Calculated properties

Calculations on Fe(SCN)2 (iron(II) thiocyanate) in C2/m with r2SCAN+rVV10 yield a calculated minimum direct energy gap of 0.83 eV. Calculations on Zr3N2 in Immm with DFT (r2SCAN) yield a bandwidth of hyperbolic dispersion of 0.00 eV and an average interband dielectric loss factor ε″ over the 800–2500 nm band of 23.